Computed values

According to PET-MAD-S 1.6 (machine-learned potential), Au3Ag3Sb2 [Pmm2] (remark: doubtful: it relaxed to a cell whose proportions differ from the given one's by over 8%) has a V/N of 20.2 A^3/atom.